DFT results

r2SCAN gives the (100) surface of Pt5Si2 (C2/c) a vacuum work function of 5.06 eV.
HSE06 predicts that the $\mathrm{V_{O}}$[0] defect in rhombohedral tin sesquioxide (R$\bar{3}$) (O-rich) has an E$_{form}$ of 4.19 eV.
r2SCAN predicts that ReSbO6 (Fm-3m) has a calculated minimum direct band gap of 2.11 eV.
r2SCAN gives the (001) surface of NiOsSb4 (P21) (slab: large) a meta-GGA (r2SCAN) adsorption energy for *H of -0.50 eV, a meta-GGA (r2SCAN) adsorption energy for *O of 0.94 eV and an E$_{ads}$(H) − E$_{ads}$(O) (r2SCAN) of -1.44 eV.